DFT results

Task: estimate the r2SCAN result for the fluorine–vacancy complex (F_i–V_Cu) in Al1 Cu1 (space group C2/m) (Cu vacancy on Wyckoff 4i, NN Al at 2.49 Å, β = 125°) (remark: not checked against measurements; a lower pair with a displaced host atom isn't counted).
Answer: formation energy relative to that of F's most stable site (extreme Cu-rich limit, where a native defect costs no energy) 0.14 eV, formation energy relative to that of F's most stable site (extreme Al-rich limit, where a native defect costs no energy) 0.14 eV and formation energy relative to that of F's most stable site (chemical potentials midway between their two extremes) 0.14 eV